When an H atom (of a hydroxyl; nearest O at 0.972 and 2.34 Å; its O has In at 2.20 Å (which has 4 O), In at 2.25 Å (5 O), In at 2.34 Å (6 O)) at interstitial H (charge +1; as a hydroxyl; nearest metals In at 2.5 Å, In at 2.6 Å, In at 2.7 Å, Zn at 2.9 Å and Ga at 3.2 Å) in amorphous InGaZnO4 of low density (4.75 g/cm³) is calculated with r²SCAN (remark: such values missed their lab check, which had only other elements; a learned potential made the glass), the electric quadrupole coupling constant C_Q of the ²H nucleus is 0.283 MHz and the asymmetry parameter η of the electric field gradient tensor is 0.02.